Simulation summary

orthorhombic H<sub>4</sub>PtSr [#71] by DFT-PBEsol => B<sub>0</sub> 44 GPa
tetragonal InIrRh<sub>6</sub> [#123] by DFT-r2SCAN => B<sub>0</sub> 252 GPa
trigonal BaILuO<sub>6</sub> [#149] by SevenNet-0 (machine-learned potential) => B<sub>0</sub> 70 GPa
monoclinic Al<sub>4</sub>AsGa<sub>2</sub>Sb<sub>5</sub> [#8] by PET-MAD-S 1.6 (machine-learned potential) => B<sub>0</sub> 53 GPa
tetragonal CSc<sub>2</sub>SiY [#123] by DFT-HSE06 => B<sub>0</sub> 106 GPa
tetragonal CdPb<sub>5</sub>S<sub>3</sub>Se<sub>3</sub> [#123] by SOGGA => B<sub>0</sub> 58 GPa
cubic FeIr<sub>3</sub> [#221], fixed UIr<sub>3</sub> cell by DFT (LDA) => B<sub>0</sub> 124 GPa
tetragonal trilithium phosphate [#121] by PET-OMat-S (machine-learned potential) => B<sub>0</sub> 73 GPa
trigonal barium cobalt niobate [#164] by PET-OMat-S (machine-learned potential) => B<sub>0</sub> 128 GPa
triclinic AgBr<sub>3</sub>ClFe [#1] by MACE-MPA-0 (machine-learned potential) => B<sub>0</sub> 5 GPa
TiNb2In [P42/mmc] by DFT-PBEsol => B<sub>0</sub> 150 GPa
rhombohedral In<sub>4</sub>Ir<sub>2</sub>Mn [#166] by DFT-r2SCAN (remark: not the ground state) => B<sub>0</sub> 131 GPa
bct Sn [I4/mmm] by DFT (LDA) => B<sub>0</sub> 57 GPa [measured: bulk modulus = 56.65 GPa (body-centered tetragonal, high-pressure phase, extrapolated to zero pressure, diamond anvil XRD)]
Cs2KAgF6 [Fm-3m] by SevenNet-0 (machine-learned potential) (remark: doubtful: the cell is unstable against strain in DFT) => B<sub>0</sub> 29 GPa
trigonal ordered Zn<sub>0.5</sub>Hg<sub>0.5</sub>S<sub>0.25</sub>Te<sub>0.75</sub> [#156] by MACE-MPA-0+D3(BJ) (machine-learned potential) => B<sub>0</sub> 47 GPa
orthorhombic Au<sub>3</sub>Ga [#71] by MACE-MPA-0 (machine-learned potential) (remark: doubtful: it relaxed to a cell whose proportions differ from the given one's by over 8%) => B<sub>0</sub> 111 GPa
monoclinic BiGeIn [#8], fixed InGeSb cell by PET-OMat-S (machine-learned potential) => B<sub>0</sub> 54 GPa
monoclinic HgLi<sub>2</sub>SSe<sub>3</sub>Si [#8] by PET-MAD-S 1.6 (machine-learned potential) => B<sub>0</sub> 38 GPa
monoclinic As<sub>3</sub>B<sub>2</sub>PSb<sub>2</sub> [#8] by PET-OMat-S (machine-learned potential) => B<sub>0</sub> 47 GPa
MnCoPd2Fe8 [I4mm] by MACE-MPA-0 (machine-learned potential) => B<sub>0</sub> 148 GPa
monoclinic Fe<sub>6</sub>Mn [#12] by MEAM (force field) (remark: not the ground state) => B<sub>0</sub> 165 GPa
orthorhombic Pd<sub>6</sub>TiY [#25] by SevenNet-l3i5 (machine-learned potential) => B<sub>0</sub> 148 GPa
Ta4V3 [P6/mmm] by DFT-PBEsol => B<sub>0</sub> 206 GPa
cubic Ag<sub>7</sub>Ge [#225], fixed Pd<sub>7</sub>Ge cell by PET-OMAD-S (machine-learned potential) => B<sub>0</sub> 222 GPa
tetragonal Bi<sub>2</sub>Mg<sub>4</sub>O [#139] by SevenNet-0 (machine-learned potential) => B<sub>0</sub> 47 GPa
zinc blende gallium(III) nitride [#216] by SevenNet-0 (machine-learned potential) => B<sub>0</sub> 183 GPa [measured: GaN (4-coordinated): bulk modulus = 189 GPa]
Zr3ZnIn2 [P4/mmm] by SG4 => B<sub>0</sub> 106 GPa
rhombohedral Hf<sub>2</sub>Mn<sub>3</sub>Ta [#166] by DFT-r2SCAN => B<sub>0</sub> 128 GPa
GaAl3N4 [R3m] by DFT-r2SCAN => B<sub>0</sub> 208 GPa
orthorhombic ordered Cd<sub>0.5</sub>Mg<sub>0.5</sub>Se<sub>0.5</sub>Te<sub>0.5</sub> [#31] by DFT-r2SCAN => B<sub>0</sub> 44 GPa
orthorhombic Co<sub>2</sub>CrMnZr<sub>2</sub> [#63] by DFT-r2SCAN (remark: doubtful: it relaxed to a cell whose proportions differ from the given one's by over 8%) => B<sub>0</sub> 130 GPa
V2Pt3 [Cmcm] by PET-OMat-S (machine-learned potential) => B<sub>0</sub> 209 GPa